{"compound": "non-crystalline In–Ga–Zn oxide with [In]:[Ga]:[Zn] = 2:1:3", "system": "O atom (bonded to 1 In, 1 Ga and 1 Zn; 3.72 Å from the defect) at interstitial H (charge -1; as a hydroxyl; nearest metals In at 2.5 Å, In at 2.5 Å, Zn at 2.9 Å, In at 2.9 Å and Zn at 3.0 Å)", "method": "HSE06 on r2SCAN geometries", "remark": "such values missed their lab check; a learned potential made the glass; metals trap two of the electrons, and in HSE06 such forms are almost never as stable as charge +1; includes a lasting rearrangement of the glass", "¹⁷O C_Q [MHz]": 4.37}
{"compound": "cubic ZnS", "system": "nitrogen incorporated on the sulfur sublattice (N_S)", "method": "r2SCAN", "remark": "this charge state isn't settled", "nearest-neighbour N–Zn distance, charge state 0 [Å]": 1.97, "magnitude of the N displacement from its lattice site for defect charge 0 [Å]": 0.10}